Computed values

[r2SCAN meta-GGA] CrBe12 (I4/mmm): Cr c-axis RMS displacement at 298 K = 0.057 angstrom, √⟨u_⊥c²⟩ of Cr at 298 K = 0.061 angstrom, Be c-axis RMS displacement at 298 K = 0.077 angstrom, √⟨u_⊥c²⟩ of Be at 298 K = 0.074 angstrom
[r2SCAN meta-GGA] Mg2SiSe4 (Pnma): rms displacement u_rms of Se along [100] at T = 298 K = 0.101 angstrom, square root of the b-axis mean-square displacement of Se at 298 K = 0.102 angstrom, Se c-axis RMS displacement at 298 K = 0.092 angstrom
[r2SCAN meta-GGA] Cs3MgH5 (I4/mcm): Cs c-axis RMS displacement at 298 K = 0.183 angstrom, √⟨u_⊥c²⟩ of Cs at 298 K = 0.177 angstrom, Mg c-axis RMS displacement at 298 K = 0.141 angstrom, √⟨u_⊥c²⟩ of Mg at 298 K = 0.161 angstrom, H c-axis RMS displacement at 298 K = 0.242 angstrom, √⟨u_⊥c²⟩ of H at 298 K = 0.246 angstrom
[r²SCAN+rVV10] KPrSiS4 (P21): rms displacement u_rms of K along [100] at T = 298 K = 0.173 angstrom, square root of the b-axis mean-square displacement of K at 298 K = 0.171 angstrom, K c-axis RMS displacement at 298 K = 0.127 angstrom, rms displacement u_rms of Pr along [100] at T = 298 K = 0.100 angstrom, square root of the b-axis mean-square displacement of Pr at 298 K = 0.116 angstrom, Pr c-axis RMS displacement at 298 K = 0.108 angstrom